Crystal; Space group; System; Functional; Remark; Result
rock-salt ZrN; Fm-3m; migration of the Ag_Zr–V_Zr pair, path: the lowest for long-range travel; RPBE; "a rival form or path lies close; not checked against measurements"; "activation volume for migration (positive when the barrier increases with pressure) 7.4 Å^3; biaxial strain sensitivity of the activation energy for migration, (001) plane, tension positive, signed minimum over orientations -188 meV/%; strain derivative of the migration barrier for biaxial strain in the (001) plane (tensile positive), maximum over orientations -164 meV/%; min. dE_m/dε over orientations (uniaxial stress ∥ [100], tensile ε > 0) -77 meV/%; largest (most positive) strain coefficient of the migration energy among orientations, under uniaxial tension along [100] -58 meV/%"
4H-SiC; -; complex formed by vanadium at the Si position and Mg at the Si position, 4H polytype, charge 0, spin 1/2, on the hexagonal site of Si and the quasi-cubic site of Si, about C1 symmetry, nucleus: C with 3 Si at 1.85 to 1.86 Å and 1 Mg at 2.16 Å, with the most spin; DD-PBE0 on HSE06 geometries; -; "isotropic HFCC for ¹³C 33.0 MHz; dipolar part of the ¹³C hyperfine interaction, (A∥ − A_iso)/2 40.9 MHz; N↑ − N↓ in the atom's Voronoi cell 0.425 electrons"
the reaction Mo(PF3)6* → Mo(PF3)5* + PF3* on Mo(110) precovered with 4.6 H per nm²; -; 1.75 nm² cell; harmonic transition-state theory on optB88-vdW//rev-vdW-DF2; "the same calculation in rev-vdW-DF2 missed its lab check on clean surfaces' barriers; a ligand is bound by another atom than usual; only an estimate, as no saddle converged; may be too fast, as any rise to the separated fragments isn't counted"; "log10 of the forward rate coefficient in s⁻¹ at 200 °C 9.4; log10 of the forward rate coefficient in s⁻¹ at 300 °C 9.8; log10 of the forward rate coefficient in s⁻¹ at 400 °C 10.1"
fluorinated m-HfO2(-111) with 18.3 F/nm²; -; ligand transfer F* + B(OCH3)3 → OCH3* + BF(OCH3)2, which hands OCH3 to a top Hf atom (originally bonded to 5 F and 3 O), 1.31 nm² surface cell; ωB97M-V//r2SCAN+rVV10; "not checked against measurements; the starting site has a lower form; the surface is metastable, as it has a lower form"; "energy of adsorption before the reaction step (negative if bound) -1.03 eV; reaction energy ΔE = E(separated products) − E(separated reactants), lowest-energy surface structure found -0.37 eV"
amorphous InGaZnO_x (In/Ga/Zn molar ratio 1/3/2); -; "O atom (neighbours Ga at 1.87 Å (which has 4 O), Zn at 1.89 Å (3 O), In at 2.08 Å (5 O); 3.74 Å from the defect) at an O vacancy holding one H (charge -1; as H on metal; the missing O was bonded to 2 In, 1 Ga and 1 Zn; nearest metals Ga at 2.1 Å, In at 2.2 Å, Zn at 2.2 Å, In at 2.4 Å and Zn at 3.2 Å)"; DFT (r2SCAN); "such values missed their lab check; a learned potential made the glass; it may ionize in a larger cell; metals trap two of the electrons, and in HSE06 such forms are almost never as stable as charge +1"; "¹⁷O QCC (C_Q) 4.94 MHz; electric field gradient asymmetry parameter 0.08"
Zn segregated at the Σ5 (310)[001] symmetric tilt grain boundary in fcc Ir; -; solute on the Ir site 2.3 Å away from the interface plane, boundary area of 0.94 nm² per solute atom; DFT (r2SCAN); this method missed its lab check; solute binding energy relative to a substitutional site in bulk Ir, negative if bound 0.01 eV
(001)-oriented polar orthorhombic Hf0.5Zr0.5O2 (space group Pca2_1) between short-circuited oxygen-terminated IrO2(100) electrodes; -; 8 cation planes thick, ordered alloy, rutile IrO2 strained to fit the film, abrupt single-domain model, polarization counted from cubic fluorite, with 1/2 O removed for each outermost cation at its top interface, polarized away from the top interface, planes counted from the interface that the polarization points away from; r2SCAN+rVV10; not checked against measurements; "N(EF) in cation plane 7 0.0026 per eV per cation; N(EF) in cation plane 8 0.043 per eV per cation"
gaseous Ru(vtms)(CO)3; -; name: tricarbonyl(vinyltrimethylsilane)ruthenium; B2GP-PLYP-D3(BJ)//ωB97X-D3(BJ); not checked against measurements; "IP_vert 7.98 eV; adiabatic ionization energy 7.30 eV; vertical electron affinity (VEA) 0.50 eV; adiabatic electron affinity (rearranged anion) 1.87 eV; VDE of the anion after isomerisation 2.51 eV"
layered hexagonal (held flat) AlN with Mg on 8.33% of the cation sites and Hf on 8.33% of the cation sites; -; clamped to the wurtzite phase's (0001) plane at +2% biaxial strain, one quasi-random Al40Mg4Hf4N48 cell; DFT (PBEsol); not checked against measurements; "a-axis length 3.243 Å; lattice constant c 4.368 Å"
Sc,W-codoped polar orthorhombic ZrO2 (Pca2₁) with 6.25% Sc and 3.12% W on the cation sites; -; zero external stress, one Zr29Sc2WO64 SQS supercell, one domain, index 1 for the long axis and 3 for the polar axis, pointing along P relative to fluorite; DFT (r2SCAN); not checked against measurements; "second-order elastic constant C11 319 GPa; second-order elastic constant C22 374 GPa; second-order elastic constant C33 370 GPa; second-order elastic constant C23 119 GPa; second-order elastic constant C13 87 GPa; second-order elastic constant C12 119 GPa"
Se-site-doped ZnSe (F-43m) with 6.9×10²⁰ Cl atoms per cm³ (3.12% of that sublattice); -; regularly spaced neutral dopants, constrained to the pristine r2SCAN cell, no SO coupling; TASK on r2SCAN geometries; not checked against measurements; scattering potential of the dopant for conduction electrons (product of cell volume and r.m.s. matrix element, wave vector change 0.55 Å⁻¹, 1.38 eV from the band edge) 14 eV Å³
cubic BN; F-43m; migration of the K interstitial, path: the lowest for long-range travel, charge +1; DFT (PBEsol); "a rival form or path lies close; not checked against measurements"; "lowest principal component of the activation elastic dipole tensor, transition state minus the orientation average of the ground state (positive if the crystal expands) -14.5 eV; second-largest eigenvalue of the migration dipole tensor P_sad − ⟨Pgs⟩, ground state averaged over its orientations, positive sign for dilation -14.1 eV; ΔP_max, largest principal elastic dipole of the transition state after subtracting the orientation-averaged ground-state dipole (positive for dilatation of the crystal) 43.8 eV"